DFT results

LiMg2Ni3 intermetallic [P6_3/mmc], face: (0 0 1)
functional: r2SCAN, with faces that a learned potential relaxed and DFT didn't
energy of formation of a 5 nm nanocrystal based on surface slabs optimised with an ML potential instead of DFT: 0.053 eV atom⁻¹

indium monosulfide (InS) [Cm]
functional: r2SCAN+rVV10, with faces that a learned potential relaxed and DFT didn't
energy of formation of a 5 nm nanocrystal based on surface slabs optimised with an ML potential instead of DFT: -0.563 eV atom⁻¹